Calculated properties

(100) surface of Si₀.₅Ge₀.₅ in the 2×1 reconstruction with one Cl at each end of every dimer, etch step (*Ge)2SiCl2 + Cl2(g) → (*Ge)SiCl3 + *GeCl (Cl2 breaking the Si-Ge back bond; once the site has reacted with 1 Cl2), at the Si that starts bonded to Cl at 2.03, Cl at 2.09, Ge at 2.37 and Ge at 2.43 Å, whose 2.43 Å bond breaks, 1.22 nm² cell by r2SCAN+rVV10 (remark: includes the strain of a crowded layer; its k-points omit Γ, so the gap may be too wide; one random arrangement of the alloy) → energy of the highest occupied state of the initial slab, referenced to vacuum -6.29 eV, lowest unoccupied level of the slab relative to the vacuum level before reaction -4.82 eV
initially bare α-quartz SiO2(0001), closed by siloxane bridges, then modified (added HF: 4.9 per nm²), recoil ejection of SiF2 from the surface, kick along the outward normal to the group SiF2 as a whole, which has 2 Si-O bonds to the surface and whose Si lies 1.34 Å below the highest atom, 1.44 nm² cell at 0 K by PBEsol on r2SCAN geometries (remark: not checked against measurements) → E_removal (neutral SiF₂ to infinite separation, unrelaxed) 10.41 eV
monoclinic zirconia, C_O defect, on the O site with 3 Zr neighbours at a mean 2.09 Å, net spin 0 μB at charge +4 and 1 μB at charge +3 by DD-r2SCAN (remark: it has rearranged away from the named sites; such values missed their lab check) → emission FWHM at 0 K for electron capture in charge state +4 0.58 eV
Ga vacancy near the SiO₂/GaN(11̄00) interface, 6.2 Å into the GaN from interface 2, at a site bonded to 4 N by TASK (remark: one site in one model; the same calculation in HSE06 missed its lab check) → spacing of the (q/q−1) and (q+1/q) charge transition levels, U_eff = ε(q/q−1) − ε(q+1/q), at q = -1 0.51 eV, spacing of the (q/q−1) and (q+1/q) charge transition levels, U_eff = ε(q/q−1) − ε(q+1/q), at q = -2 0.50 eV
GaN(0001̄) surface with hydrogen adatoms, reaction SiH2Cl2(g) + H* → SiH2Cl* + HCl(g) (exchange with a surface group; the molecule's Cl atom bonds to the surface group's H atom, and the rest of the molecule stays on the surface) at a surface N atom, H on three top atoms in four, 1.05 nm² cell by HSE06-D3(BJ)//r2SCAN+rVV10 (remark: not checked against measurements) → binding energy before reaction (negative if bound) -1.98 eV, energy of reaction between isolated reactants and isolated products 0.11 eV
diamond cubic Si (space group Fd-3m), Au on Si's site next to Bi on Si's site, net spin 3 μB at charge +1 and 2 μB at charge 0, in a metastable form at charge 0 by DD-r2SCAN (remark: the spin is unsure) → charge-state transition level (+/0) referenced to the VBM 0.24 eV, charge-state transition level (+/0) under the CBM 0.91 eV
BN (space group F-43m), Cu on B's site, charge +1, spin 3/2, about Td symmetry, nucleus: B with 4 N at 1.54 to 1.57 Å, 2.61 Å from the atom with the most spin, mean of 12 alike by hybrid DFT (HSE06) (remark: the sign means little, as η is near 1) → nuclear quadrupole coupling constant of ¹¹B -0.27 MHz, η_EFG 0.97
amorphous In-Ga mixed oxide with a molar In-to-Ga ratio of 1:1, Ga atom (bonded to 4 O; 3.98 Å from the defect) at an O vacancy (charge +2; the missing O was bonded to 1 In and 2 Ga; nearest metals Ga at 2.2 Å, Ga at 2.3 Å, In at 2.5 Å, Ga at 2.8 Å and Ga at 3.6 Å) by DFT (r2SCAN) (remark: not checked against measurements; a learned potential made the glass; without the cell's charged background, about 0.2 eV higher per unit of positive charge; with the core hole its sign may differ) → initial-state ΔBE(Ga 1s) vs. the Ga mean in the defect-free film -0.35 eV, initial-state ΔBE(Ga 1s) vs. the same atom without the defect 0.13 eV
solid C12H28GeN2O2Se (SMILES CC1(C)C[N+](C)(C)[Ge-]2([Se-])([O]1)[O]C(C)(C)C[N+]2(C)C), molecular crystal, space group P21/c, 4 formula units per primitive cell by rev-vdW-DF2 → volumetric mass density 1.545 g/cm³, unit cell dimension along the unique axis 18.267 Å
amorphous In-Zn oxide (In:Zn = 2:1), In atom (bonded to 6 O; 3.70 Å from the defect) at interstitial H (charge -1; as a hydroxyl; nearest metals Zn at 2.5 Å, Zn at 2.7 Å, In at 2.7 Å, In at 3.0 Å and In at 3.0 Å) by DFT (r2SCAN) (remark: such values missed their lab check, which had only other elements; a learned potential made the glass; the structure isn't a minimum in HSE06; it may ionize in a larger cell; metals trap two of the electrons, and in HSE06 such forms are almost never as stable as charge +1; includes a lasting rearrangement of the glass; the sign means little, as η is near 1) → ¹¹⁵In NMR quadrupolar coupling parameter C_Q -131 MHz, quadrupolar asymmetry 0.99
In–P bond cleavage in In(OH)₂(H₂O)-PH₂ (a cluster model of InP) by OH⁻ in aqueous solution, 6 further explicit waters, etchant at 1 mol/L, hydrolysis by PBE0-D3(BJ)/SMD//B3LYP-D4 (remark: this method missed its lab check; the metal has fewer neighbors than in many solids, so may react far more easily than its film; the metal may hold too few waters; ωB97M-V's barriers on metals are below measured ones) → Gibbs free energy barrier at 25 °C (largest rise from the reactants or any preceding minimum) 107.8 kJ mol⁻¹, common logarithm of the transition-state theory (TST) rate per bond per second in 1 molar etchant at 25 °C -6.1
beta-gallium oxide, N_O–Li_Ga center, charge +2, spin 1/2, on the Ga site with 4 O at a mean 1.84 Å and the O site with 3 Ga at a mean 1.87 Å, about C1 symmetry by hybrid DFT (HSE06) → total net spin on gallium atoms 0.02 electrons, total net spin on lithium atoms 0.02 electrons, total net spin on nitrogen atoms 0.56 electrons, total net spin on oxygen atoms 0.40 electrons
otherwise clean Ge(001)-2×1, strained by −1.5% in its plane, reaction BH2* → BH* + H* (decomposition of an adsorbed fragment; the group's H moves to a surface Ge atom that is three or more bonds from its site, and its B atom bonds to a surface Ge atom that is two bonds from its site) at the two atoms of one dimer (Ge-BH2 and Ge-H), 2.48 nm² cell by HSE06-D3(BJ)//r2SCAN+rVV10 (remark: r2SCAN+rVV10 missed its lab check on barriers; a state with two lone dangling bonds may have a lower, spin-polarized form; the surface rearranged as it relaxed) → reverse reaction barrier 1.49 eV
amorphous oxide with a metal composition of In:Ga:Zn = 5:1:3, In atom (neighbours O at 2.06, 2.13, 2.16 and 2.20 Å; H at 1.85 Å; nearest metal Zn at 3.10 Å; 1.85 Å from the defect) at an O vacancy holding one H (charge -1; as H on metal; the missing O was bonded to 4 In; nearest metals In at 1.8 Å, In at 1.9 Å, In at 2.1 Å, In at 2.8 Å and Ga at 3.7 Å) by DFT (r2SCAN) (remark: not checked against measurements; a learned potential made the glass; it may ionize in a larger cell; metals trap two of the electrons, and in HSE06 such forms are almost never as stable as charge +1; without the cell's charged background, about 0.2 eV higher per unit of positive charge; with the core hole its sign may differ) → initial-state ΔBE(In 1s) vs. the In mean in the defect-free film 0.16 eV, initial-state ΔBE(In 1s) vs. the same atom without the defect -0.17 eV
Ru (ruthenium) (space group P6₃/mmc, #194), randomly distributed substitutional Mg on Ru sites, 6.2 per 100 lattice sites by DFT-PBEsol → atomic RMSD from ideal lattice sites 0.05 Å, ε_max, largest principal strain against the volume-matched perfect crystal, in any cell, ±2 pp 0.4 %
MoSi₂ (molybdenum disilicide) (space group I4/mmm, #139), F bound to the Mo vacancy, F next to 1 Si by RPBE on rescaled r2SCAN geometries (remark: not checked against measurements) → vacancy trapping energy of interstitial fluorine neglecting zero-point energy (positive when trapping is favorable) 4.12 eV, zero-point-corrected vacancy binding energy E_bind of interstitial F (ZPE from r2SCAN, positive when binding is favorable) 4.13 eV